1. ThAsS (101) surface in P4/nmm, #129, 10.7 Å thick layer: PBEsol (remark: doubtful) density of states within about 0.2 eV of the Fermi level 0.294 states/eV per atom
2. Rh3Al4 in R-3m, (10-11) surface, 10.7 Å film: r²SCAN+D3(BJ)-ATM density of states within about 0.2 eV of the Fermi level 0.456 states/eV per atom
3. AlIr2TaSr in I-4m2, #119: vdW-DF-cx density of states within about 0.2 eV of the Fermi level 0.737 states/eV per atom
4. PtB (11-20) surface in P-3m1, #164, 9.2 Å thick layer: r²SCAN+SOC density of states within about 0.2 eV of the Fermi level 0.265 states/eV per atom